Calculated properties

With CCSD(T)//ωB97X-D3(BJ), we obtain for the TiF4⁻ + H2O⁺ ion-pair channel of gas-phase TiF4(OH2) under electron impact (remark: not checked against measurements; some of this molecule's thresholds have a large triples correction) a thermochemical threshold energy at 0 K of 11.41 eV.
Calculations on the reaction Si-C + CH3OH → Si-OCH3 + H-C of one molecule with one Si-C bond in carbon-bridged OSG (SiCOH) with bridging CH2:O = 1:3 (model Si32C16O48H32) (at one 1.84 Å bond picked for a low product, with the attacked Si bonded to 3 O and 1 C, and the leaving C to 2 H and 2 Si at angles of 106°, 111° and 117° to the bond) with r2SCAN on r2SCAN+rVV10 geometries (remark: the same calculation in r2SCAN+rVV10 missed its lab check on reaction energies; the glass is a bond-switching model) yield a reaction energy (from the free gas and the empty glass, negative if favourable) of -1.00 eV.